DFT results

Crystal  Symmetry  Method  Bulk modulus [GPa]
cubic ScRuCuSn  F-43m  PET-OMat-S (machine-learned potential)  130
orthorhombic AgAu₅In₂  Pmm2  MACE-MPA-0 (machine-learned potential)  98
orthorhombic MgIn₂AlSn₂  Ibam  DFT (PBEsol)  43
tetragonal WNi₄Al₃  I4/mmm  DFT (PBEsol)  188